| Compound | Space group | Case | Theory | Remark | Result | measured |
|---|---|---|---|---|---|---|
| cubic CsNbN2 | No. 227 | (111) face, another cut of the same face | r2SCAN | may be polar | surface energy 1.2 J/m² | - |
| LaSc3InN5 | P3 | - | r2SCAN | - | volume 14 Å³ per atom | - |
| SiSeBr2 | Pna21 | - | r2SCAN | - | formation energy -0.8 eV per atom | - |
| monoclinic Cu6Tc5O16 | No. 5 | - | r2SCAN+U+rVV10 | - | density 5.00 g/cm³; energy above competing phases 239 meV/atom | - |
| orthorhombic Mn2NiSb | No. 31 | - | r2SCAN | - | volume 15 Å³ per atom | - |
| hexagonal CaPd4Ga3 | No. 194 | - | r2SCAN | - | volume 17 Å³ per atom | - |
| orthorhombic LiAlH4 | No. 60 | - | r2SCAN | - | formation energy -0.2 eV per atom | LiAlH4 (monoclinic, P21/c): formation enthalpy -117 kJ/mol (298.15 K) |
| Bi2Ni2O5 | P-1 | - | r2SCAN+U+rVV10 | - | formation energy -1.3 eV per atom | - |